First-principles data

According to HSEsol, the (100) face of MgNb2Ir2 (space group P4/mbm) (thickness t = 3.8 Å) (remark: doubtful: it includes the strain energy of another functional's geometry) has a surface formation energy of 2.6 J/m2.